First-principles data

Compound	Space group	System	Theory	Remark	Surface energy [J/m2]
Cu<sub>2</sub>BeSnTe<sub>4</sub>(112) surface	I-4, #82	-	r²SCAN+rVV10	may be polar	0.5
Pb<sub>2</sub>SnGeTe<sub>4</sub>(11-3) surface	Cm, #8	-	r2SCAN meta-GGA	perhaps lowered by a distortion	0.3
Pt<sub>2</sub>Ga<sub>2</sub>Ge(01-12) surface	P-3m1, #164	-	r2SCAN meta-GGA	-	0.8
alpha-CF<sub>4</sub>(11-1) surface	-	-	r²SCAN+rVV10	-	0.1
Zr<sub>8</sub>Ta<sub>3</sub>SbO<sub>26</sub>(112) surface	C2, #5	-	r2SCAN meta-GGA	-	1.6
MnFeSi<sub>2</sub>(010) surface	P2<sub>1</sub>, #4	-	r2SCAN meta-GGA	-	1.9
SbTeI(201) surface	Pnma, #62	-	r²SCAN+D4	-	0.2
CuBe<sub>2</sub>AlSe<sub>4</sub>(103) surface	I-4, #82	-	r2SCAN meta-GGA	-	0.6
NaBi<sub>2</sub>SbO<sub>6</sub>(100) surface	Pa-3, #205	-	r²SCAN+U	-	1.0
GaAl<sub>3</sub>As<sub>4</sub>(331) surface	P-43m, #215	-	r2SCAN meta-GGA	may be polar	1.0
Sb<sub>3</sub>AsO<sub>6</sub>(001) surface	Pc, #7	-	r²SCAN+rVV10	may be polar	0.3
ScZrTa<sub>2</sub>N<sub>4</sub>(10-10) surface	P-3m1, #164	-	r2SCAN meta-GGA	-	2.1
CuIn<sub>5</sub>Te<sub>8</sub>(001) surface	I-4m2, #119	-	r²SCAN+rVV10	-	0.5
AlSiCN	P3m1	(11-20) surface	r2SCAN meta-GGA	-	2.6
CsGe<sub>2</sub>Br<sub>5</sub>(011) surface	P1, #1	-	r²SCAN+rVV10	-	0.2
BaLaY3Si3O13	P-3	(0001) surface	r2SCAN meta-GGA	may be polar	1.4